Simulation summary

DD-PBE0 run on interstitial molecular O2 in amorphous Ga2O3 (remark: a learned potential made the glass; not checked against measurements; only 4 of 8 sites gave a value; it may sooner change its charge at most sites; a lower hop is often missed; one hop doesn't show how mobile it is; the sites that gave a value needn't be typical) finished: O2 migration barrier standard deviation (lowest single hop per site, over sites next to voids, defect charge 0) = 0.79 eV
DD-PBE0 run on interstitially incorporated N2 molecule in amorphous indium-zinc oxide (In:Zn molar ratio of 1:2) (remark: a learned potential made the glass; not checked against measurements; a lower hop is often missed; one hop doesn't show how mobile it is) finished: N2 migration barrier standard deviation (lowest single hop per site, over sites next to voids, defect charge 0) = 0.74 eV